[r2SCAN+rVV10] hydroxylated α-cristobalite SiO2(101) (single silanols, 4.9 OH/nm²), band of the rock of CH3 bonded to C (mixed with the rock of CH2 bonded to C and N; the 3rd highest in wavenumber of 3 such; one mode per cell) at the reacting site after the step O-H* + Hf(NEtMe)4 → O-Hf(NEtMe)3* + HNEtMe, 1.6 nm² per periodic cell (remark: such values missed their lab check in r2SCAN+rVV10; the product may have lower forms): harmonic frequency = 795 cm^-1, harmonic wavenumber after deuteration (H → D) = 588 cm^-1
[r2SCAN+rVV10] clean Ru(0001) surface, band of the skeletal bend at N bonded to two C and two Ru (mixed with the skeletal bend at Ru bonded to N and 9 Ru; the 3rd highest in wavenumber of 3 such; one mode per cell) at the reacting site before the step NMe2* + H* → HNMe2 (earlier: HNMe2 dissociates at a bond to H), 1.0 nm² per periodic cell (remark: such values missed their lab check in r2SCAN+rVV10): harmonic frequency = 303 cm^-1, harmonic wavenumber after deuteration (H → D) = 278 cm^-1
[PBEsol] Si (001) (2×1 phase, H-capped elsewhere), band of the symmetric N-H stretch of NH2 bonded to Ge (one mode per cell) at the reacting site after the step NH3(g) → NH2* + H* (at the two atoms of one dimer (bare Ge and bare Ge)), 2.4 nm² per periodic cell (remark: the product may have lower forms): harmonic frequency = 3395 cm^-1
[r2SCAN] 4H-silicon carbide, Sc-on-Si substitution adjacent to interstitial C (Sc_{Si}–C_{i}), 4H polytype, charge -2, Cs symmetry, local vibrational mode: the 2nd highest of 3, mainly a stretch of Si-C: harmonic vibrational frequency = 1045 cm^-1, harmonic LVM frequency (defect carbon as ¹³C instead of ¹²C) = 1029 cm^-1, harmonic LVM frequency ω with ¹³C instead of ¹²C at one neighbour 1.38 Å from the defect C atom = 1029 cm^-1
[PBEsol] β-Si3N4(0001) with 6.0 NH2 and 6.0 NH per nm², band of the rock of NH2 bonded to two Si (one mode per cell) at the reacting site after the step N-H* + MoF6 → N-MoF5* + HF, 1.5 nm² cell (remark: such values missed their lab check in r2SCAN+rVV10; the product may have lower forms; less sure, as it couples to atoms that were held): harmonic frequency = 820 cm^-1
[PBEsol] hydroxylated monoclinic HfO2(-111), with 2.3 terminal OH and 2.3 bridging OH per nm², band of the wag of CH2 bonded to C and Zn (mixed with the rock of CH3 bonded to C; one mode per cell) at the reacting site after the step O-H* + ZnEt2 → O-ZnEt* + C2H6, 1.3 nm² cell (remark: such values missed their lab check in r2SCAN+rVV10; the product may have lower forms): harmonic frequency = 1142 cm^-1